At the r2SCANh level, triclinic K16N16O16ClF31 (P1, triclinic) shows a volumetric mass density of 2.25 g/cm3 and a ΔE vs. competing phases of 26 meV atom⁻¹. According to DFT (r2SCAN), tetragonal Ni2Zr2Hf (111) (P4/mbm, tetragonal) (nonmagnetic calculation) has a work function Φ of 3.96 eV.